| Crystal | System | Functional | Remark | Result |
|---|---|---|---|---|
| amorphous In-Ga-Zn oxide (In:Ga:Zn = 1:1:4) | O atom (bonded to 1 In and 3 Zn; 2.73 Å from the defect) at interstitial H (charge -1; as H on metal; nearest metals Zn at 1.6 Å, Zn at 1.8 Å, Zn at 2.7 Å, Zn at 3.0 Å and Ga at 3.1 Å) | HSE06 on r2SCAN geometries | such values missed their lab check; a learned potential made the glass; usually not the lowest form at this charge | quadrupole coupling C_Q of ¹⁷O 2.65 MHz |
| amorphous In-Ga-Zn-O (In:Ga:Zn = 2:1:3) | O atom (bonded to 1 In and 2 Zn at 1.86 to 2.04 Å), defect-free, quenched sample 3 | HSE06 on r2SCAN geometries | such values missed their lab check; a learned potential made the glass | quadrupole coupling C_Q of ¹⁷O 4.79 MHz |
| amorphous In-Ga-Zn oxide (In:Ga:Zn = 1:4:1) | O atom (bonded to 2 In and 1 Ga; 3.85 Å from the defect) at an O vacancy (charge +2; the missing O was bonded to 2 Ga and 1 Zn; nearest metals Zn at 2.0 Å, Ga at 2.4 Å, Ga at 3.0 Å, Zn at 3.5 Å and In at 3.6 Å) | HSE06 on r2SCAN geometries | such values missed their lab check; a learned potential made the glass | quadrupole coupling C_Q of ¹⁷O 5.87 MHz |
| a-InZnO (In:Zn = 1:2) | O atom (bonded to 1 In and 3 Zn; to 4 Zn without the defect; 3.24 Å from the defect) at interstitial H (charge -1; as a hydroxyl; nearest metals Zn at 2.4 Å, Zn at 2.4 Å, In at 2.6 Å, In at 2.7 Å and Zn at 2.7 Å) | LAK on r2SCAN geometries | such values missed their lab check; a learned potential made the glass; it may ionize in a larger cell; metals trap two of the electrons, and in HSE06 such forms are almost never as stable as charge +1; includes a lasting rearrangement of the glass | quadrupole coupling C_Q of ¹⁷O -2.91 MHz |
| amorphous In-Ga-Zn-O (In:Ga:Zn = 10:1:1) | O atom (bonded to 3 In; 2.62 Å from the defect) at interstitial H (charge -1; as H on metal; nearest metals In at 1.7 Å, In at 2.0 Å, In at 3.1 Å, In at 3.5 Å and Ga at 3.7 Å) | LAK on r2SCAN geometries | such values missed their lab check; a learned potential made the glass; usually not the lowest form at this charge | quadrupole coupling C_Q of ¹⁷O 3.04 MHz |
| amorphous In-Ga-Zn-O (In:Ga:Zn = 2:1:2) | O atom (bonded to 3 In and 1 Zn; 3.79 Å from the defect) at interstitial H (charge +1; as a hydroxyl; nearest metals Zn at 2.4 Å, Zn at 2.4 Å, In at 2.5 Å, In at 2.6 Å and Ga at 2.7 Å) | LAK on r2SCAN geometries | such values missed their lab check; a learned potential made the glass | quadrupole coupling C_Q of ¹⁷O 2.26 MHz |
| amorphous Ga-Zn oxide (Ga:Zn = 5:1) | O atom (bonded to 3 Ga; to 2 Ga without the defect; 3.25 Å from the defect) at interstitial H (charge +1; as a hydroxyl; nearest metals Ga at 2.4 Å, Zn at 2.5 Å, Ga at 3.0 Å, Ga at 3.1 Å and Ga at 3.2 Å) | r2SCAN | such values missed their lab check; a learned potential made the glass | quadrupole coupling C_Q of ¹⁷O 4.88 MHz; field-gradient asymmetry η 0.29 |
| amorphous In-Ga-Zn-O (In:Ga:Zn = 1:3:6) | O atom (bonded to 1 Ga and 3 Zn; 2.76 Å from the defect) at an O vacancy (charge 0; the missing O was bonded to 2 Ga and 1 Zn; nearest metals Ga at 1.0 Å, Ga at 2.0 Å, Zn at 2.4 Å, Zn at 3.1 Å and Zn at 3.6 Å) | r2SCAN | such values missed their lab check; a learned potential made the glass; the sign means little, as η is near 1 | quadrupole coupling C_Q of ¹⁷O -1.27 MHz; field-gradient asymmetry η 0.95 |
| a-GaZnO (Ga:Zn = 1:2) | O atom (of a hydroxyl; neighbours Ga at 1.94 Å (which has 5 O), Ga at 2.03 Å (6 O), Zn at 2.10 Å (4 O); H at 0.973 Å; 0.97 Å from the defect) at interstitial H (charge +1; as a hydroxyl; nearest metals Ga at 2.5 Å, Zn at 2.6 Å, Zn at 2.7 Å, Ga at 2.8 Å and Zn at 3.0 Å) | LAK on r2SCAN geometries | such values missed their lab check; a learned potential made the glass; includes a lasting rearrangement of the glass | quadrupole coupling C_Q of ¹⁷O -7.15 MHz; field-gradient asymmetry η 0.40 |
| amorphous In-Ga-Zn-O (In:Ga:Zn = 3:2:1) | O atom (bonded to 2 Ga and 1 Zn at 1.83 to 2.06 Å), defect-free, quenched sample 7 | r2SCAN | such values missed their lab check; a learned potential made the glass; the sign means little, as η is near 1 | quadrupole coupling C_Q of ¹⁷O 3.38 MHz; field-gradient asymmetry η 0.98 |
| a-InZnO (In:Zn = 1:1) | O atom (bonded to 3 In and 1 Zn; 2.83 Å from the defect) at an O vacancy (charge 0; the missing O was bonded to 2 In and 2 Zn; nearest metals In at 1.4 Å, Zn at 1.7 Å, In at 2.6 Å, Zn at 2.7 Å and Zn at 3.0 Å) | r2SCAN | such values missed their lab check; a learned potential made the glass; it may ionize in a larger cell | quadrupole coupling C_Q of ¹⁷O -3.53 MHz; field-gradient asymmetry η 0.51 |
| amorphous In-Zn oxide (In:Zn = 5:1) | O atom (bonded to 3 In and 1 Zn; 2.52 Å from the defect) at an O vacancy (charge 0; the missing O was bonded to 3 In; nearest metals In at 1.8 Å, In at 1.9 Å, In at 2.2 Å, Zn at 3.4 Å and Zn at 3.5 Å) | r2SCAN | such values missed their lab check; a learned potential made the glass; it may ionize in a larger cell; includes a lasting rearrangement of the glass | quadrupole coupling C_Q of ¹⁷O -2.35 MHz; field-gradient asymmetry η 0.65 |
| a-InGaO (In:Ga = 1:5) | O atom (bonded to 3 Ga; 1.57 Å from the defect) at interstitial H (charge +1; as a hydroxyl; nearest metals Ga at 2.4 Å, Ga at 2.5 Å, Ga at 2.6 Å, In at 2.8 Å and Ga at 2.8 Å) | LAK on r2SCAN geometries | such values missed their lab check; a learned potential made the glass | quadrupole coupling C_Q of ¹⁷O 4.08 MHz |
| a-InGaO (In:Ga = 1:2) | O atom (bonded to 1 In and 2 Ga; 2.84 Å from the defect) at an O vacancy holding two H (charge 0; as two H on metals; the missing O was bonded to 2 Ga; nearest metals Ga at 1.7 Å, Ga at 1.9 Å, Ga at 2.6 Å, In at 3.4 Å and In at 3.5 Å) | LAK on r2SCAN geometries | such values missed their lab check; a learned potential made the glass; includes a lasting rearrangement of the glass | quadrupole coupling C_Q of ¹⁷O 4.98 MHz |
| a-InGaO (In:Ga = 1:1) | O atom (bonded to 1 In and 2 Ga at 1.86 to 2.19 Å), defect-free, quenched sample 7 | HSE06 on r2SCAN geometries | such values missed their lab check; a learned potential made the glass | quadrupole coupling C_Q of ¹⁷O 6.61 MHz |
| a-GaZnO (Ga:Zn = 2:1) | O atom (bonded to 2 Ga and 1 Zn; 3.81 Å from the defect) at interstitial H (charge -1; as a hydroxyl; nearest metals Ga at 2.3 Å, Zn at 2.5 Å, Ga at 2.7 Å, Zn at 2.8 Å and Ga at 2.9 Å) | r2SCAN | such values missed their lab check; a learned potential made the glass; metals trap two of the electrons | quadrupole coupling C_Q of ¹⁷O 5.00 MHz; field-gradient asymmetry η 0.44 |